MnPdPtNi in No. 47 (under 8 GPa pressure) was studied in GGA-PBE, where its distance from platinum to the furthest atom in its first coordination sphere equals 2.701 angstrom and its relative volume variation equals -4.022 %.

Within GGA-PBE, Pt4GeSi3 in No. 6 (+1% [010] uniaxial strain) is found to have a distance from platinum to the furthest atom in its first coordination sphere of 3.037 angstrom and an average Poisson strain of -0.373 %.

Within GGA-PBE, TiPt3Si3Ge in Pm (+2% uniaxial strain along [010]) is found to have a distance from platinum to the furthest atom in its first coordination sphere of 2.919 angstrom and an average Poisson strain of -0.641 %.

Pt2AgZn in No. 47 was studied in GGA-PBEsol, where its distance from platinum to the furthest atom in its first coordination sphere equals 3.041 angstrom.

Within GGA-PBEsol, Fe2CoPtNi8 in No. 38 is found to have a distance from platinum to the furthest atom in its first coordination sphere of 2.553 angstrom.

Within rev-vdW-DF2, PtPdSe4 in P21/c (-2% uniaxial strain along [001]) is found to have a distance from platinum to the furthest atom in its first coordination sphere of 2.469 angstrom and an average Poisson strain of 0.724 %.

Pt2Pd4GeSi2 in No. 38 (+0.8% [001] uniaxial strain) was studied in GGA-PBE, where its distance from platinum to the furthest atom in its first coordination sphere equals 3.202 angstrom and its average Poisson strain equals -0.300 %.

PtPd2NiSi4 in No. 6 (+2% [010] uniaxial strain) was studied in GGA-PBEsol, where its distance from platinum to the furthest atom in its first coordination sphere equals 2.832 angstrom and its average Poisson strain equals -0.791 %.

Within GGA-PBEsol, Fe3Pt2Ni3 in No. 47 (ε_biax = -0.5% in the (010) plane) is found to have a distance from platinum to the furthest atom in its first coordination sphere of 2.581 angstrom and an out-of-plane strain ε_⊥ for the (010) orientation of 0.525 %.

Within GGA-PBEsol, Pt5Pd3Si8 in Pm (-2% uniaxial strain along [001]) is found to have a distance from platinum to the furthest atom in its first coordination sphere of 2.887 angstrom and an average Poisson strain of 0.730 %.

ZrPtS4 in P2/m (-4.5% biaxial strain in the (100) plane) was studied in PBE+D3(BJ), where its distance from platinum to the furthest atom in its first coordination sphere equals 2.442 angstrom and its out-of-plane strain ε_⊥ for the (100) orientation equals 3.591 %.

Within GGA-PBE, CoPtGeSi in No. 4 (+2.4% [100] uniaxial strain) is found to have a distance from platinum to the furthest atom in its first coordination sphere of 2.955 angstrom and an average Poisson strain of -1.088 %.

Within GGA-PBE, MnPtNi2 in No. 25 is found to have a distance from platinum to the furthest atom in its first coordination sphere of 2.744 angstrom.

TiPtSiGe in No. 26 (ε_biax = +4.5% in the (001) plane) was studied in r²SCAN (remark: doubtful), where its distance from platinum to the furthest atom in its first coordination sphere equals 2.666 angstrom.

Fe3Co4Pt in Cmmm (+2.4% uniaxial strain along [001]) was studied in GGA-PBEsol, where its distance from platinum to the furthest atom in its first coordination sphere equals 2.736 angstrom and its average Poisson strain equals -0.878 %.

Within r²SCAN, PtPd3Ge2Si2 in No. 6 (under 6 GPa pressure) is found to have a distance from platinum to the furthest atom in its first coordination sphere of 2.921 angstrom and a relative volume variation of -3.493 %.